Task: estimate the r²SCAN result for magnesium and silicon co-doped GaN, hexagonal BN-like polymorph with planarity enforced, 4.17% and 4.17% of cation sites respectively (fully relaxed, single Ga44Mg2Si2N48 SQS) (remark: not checked against measurements).
Answer: energy relative to the wurtzite phase 481.7 meV per formula unit

Q: What does HSE06 on r2SCAN+rVV10 geometries give for layered hexagonal phase of Al0.67Sc0.33N with a gadolinium cation fraction of 8.33%, constrained to stay flat (fully relaxed, single Al28Sc16Gd4N48 SQS) (remark: not checked against measurements)?
A: The energy relative to the wurtzite phase is 104.0 meV per formula unit.

Q: What does r2SCAN+rVV10 give for layered hexagonal (held flat) Al0.67Sc0.33N with compensating vacancies on 2.08% of the cation sites and compensating vacancies on 2.08% of the N sites (fully relaxed, single Al31Sc16N47 SQS) (remark: not checked against measurements)?
A: The energy relative to the wurtzite phase is 51.9 meV per formula unit.

Task: estimate the r2SCAN+rVV10 result for rock salt Al0.67Sc0.33N with Ca on 2.08% of the cation sites and Hf on 2.08% of the cation sites (stress-free, one quasi-random Al30Sc16HfCaN48 cell) (remark: this method missed its lab check).
Answer: energy relative to the wurtzite phase 107.3 meV per formula unit